Simulation summary

*CH₃OH + *O → *CH₃O + *OH on Ru(101̄1); r2SCAN+rVV10//rev-vdW-DF2 (remark: the same calculation in rev-vdW-DF2 missed its lab check); transition-state energy relative to the separately adsorbed reactants: 0.25 eV
Al3Sc in Pm-3m, Au on Al's site; r²SCAN; net Bader charge of gold: -2.21 e; μ(Au): 0.0 Bohr magnetons; V_rel: 0.8 Å^3; shortest Au-Al interatomic distance: 2.85 Å; shortest Au-Sc interatomic distance: 2.95 Å
Ge-alloyed polar Pca2₁ Hf₀.₅Zr₀.₅O₂ with Ge on 6.25% of cation sites, in-plane lattice fixed to the polar phase's (001) plane at 0% biaxial strain, most stable orientation of this phase, one Hf₁₅Zr₁₅Ge₂O₆₄ special quasirandom structure; r²SCAN (remark: not checked against measurements); relative energy (polar Pca2_1 film = 0): 0.0 meV per formula unit
rutile-phase TiO₂ containing 1 Lu in place of Ti and 1 F in place of O per 8 formula units, minimum-energy arrangement among those tried, cell and ions relaxed to zero stress, Imm2, a ≤ b along the undistorted rutile axes, single-domain state, fixed cell, 0 K; LDA (remark: the same calculation in r2SCAN+rVV10 missed its lab check; undoped rutile TiO2 comes out much too soft); minimum principal static relative permittivity: 76.5; intermediate principal static relative permittivity: 80.2; max. principal static k-value: 101